Q: What does diffusion Monte Carlo on cohesion (with LDA's fixed nodes) give for rhombohedral Al2CS (R-3m)?
A: The cohesive energy by diffusion Monte Carlo is 5.14 eV per atom.

Q: What does r2SCAN give for monoclinic La6FeTl2 (C2/m)?
A: The volume is 31.7 Å³/atom.

Q: What does r²SCAN with independent particles and HSE06's gap, at 589 nm give for orthorhombic Ag2SiS3 (Cmc21) (gap: HSE06, wavelength: 589, thickness: 500)?
A: The refractive index at 589 nm, if that lies below the direct gap is 2.59 and the birefringence at 589 nm, if that lies below the direct gap is 0.049.

Task: estimate the r²SCAN+U result for BaSrTi2O6 (P4/mmm).
Answer: formation energy -3.43 eV/atom

Q: What does r²SCAN+U give for monoclinic LiMn2P5O16 (Pc) (remark: the magnetic order is undecided)?
A: The largest atomic moment is 3.35 μB, the magnetisation is 0.31 T and the lead of parallel spins over the best other order is 0.0 meV per magnetic atom.

Q: What does r²SCAN+rVV10 give for the (001) face of orthorhombic SiTe (Cmcm)?
A: The work function is 3.94 eV.

Q: What does r2SCAN give for the (100) face of spinel MgCr2O4?
A: The surface energy is 1.61 J/m2.

Task: estimate the r²SCAN+U result for Ta2VO6 (P42/mnm).
Answer: largest atomic moment 2.15 μB, magnetisation 0.00 T and lead of parallel spins over the best other order -10 meV per magnetic atom

Q: What does r2SCAN give for the (-112) face of triclinic Sc5O7 (P-1)?
A: The work function is 1.58 eV.

Task: estimate the the RPA on formation and cohesion (on r²SCAN's orbitals) result for monoclinic Sr2BeO3 (C2/c).
Answer: formation energy by the RPA -2.95 eV per atom and cohesive energy by the RPA 5.22 eV per atom

Task: estimate the r2SCAN result for hexagonal Ti3Si (P63/mmc).
Answer: volume 15.4 Å³/atom

Q: What does r2SCAN give for the (20-21) surface of V2PdN (P63/mmc)?
A: The surface energy is 2.15 J/m2.

Task: estimate the r2SCAN result for tetragonal ZrMoN (P4/nmm).
Answer: formation energy -1.28 eV/atom

Task: estimate the r2SCAN result for rhombohedral BaCo12Si6 (R-3m) (nonmagnetic calculation).
Answer: shear modulus 76.7 GPa and Young's modulus 196 GPa

Q: What does HSE06 give for orthorhombic Cu3ScO6 (Cmmm)?
A: The largest atomic moment is 1.08 μB, the magnetisation is 0.00 T and the lead of parallel spins over the best other order is -19 meV per magnetic atom.

Q: What does HSE06 give for triclinic LiSrP3O9 (P-1)?
A: The calculated band gap is 7.71 eV.

Q: What does r2SCAN give for monoclinic CsSbO2 (C2/c)?
A: The density is 4.94 g/cm³, the energy above competing phases is -37 meV/atom and the cohesive energy is 3.86 eV/atom.

Q: What does r2SCAN give for tetragonal FeCuAl (P4/nmm)?
A: The magnetic moment is 0.77 μB/atom.

Q: What does HSE06 give for tetragonal Li2CaGeO4 (I-42m)?
A: The calculated least direct gap is 6.23 eV, the density is 3.63 g/cm³ and the energy above competing phases is -4 meV/atom.

Task: estimate the r²SCAN+rVV10 result for orthorhombic VTe3 (Cmcm).
Answer: largest atomic moment 1.06 μB, magnetisation 0.00 T, size of the spin polarisation at Fermi level 0.00 % and lead of parallel spins over the best other order -19 meV per magnetic atom

Q: What does derived from diffusion Monte Carlo on cohesion (with LDA's fixed nodes) and from the RPA on formation and cohesion (on r²SCAN's orbitals) give for monoclinic SrIBr2 (C2/m)?
A: The shortfall of the RPA's cohesive energy is 0.25 eV per atom.

Q: What does r²SCAN+rVV10 give for the (20-21) surface of Hf2Fe3Si (P63/mmc)?
A: The surface energy is 2.88 J/m2.

Task: estimate the r²SCAN+rVV10 result for hexagonal ZnTe (P63mc).
Answer: density 5.70 g/cm³, energy above competing phases 6 meV/atom and cohesive energy 2.62 eV/atom
When ZnTe (ZnS type, F-43m) is measured, the cohesive energy is 109 kcal/mol (atomization enthalpy at 298 K, thermochemical cycle). When ZnTe (cubic, F-43m) is measured, the density is 5.51 g/cm³ (298 K).

Task: estimate the AFQMC on cohesion (with the RPA's size correction) result for antifluorite K2O (Fm-3m).
Answer: cohesive energy by AFQMC 2.66 eV per atom and share of the cohesive energy that comes from correlation 57 %
In experiments on it, the cohesive energy is 2.735 eV per atom (atomization energy per formula unit).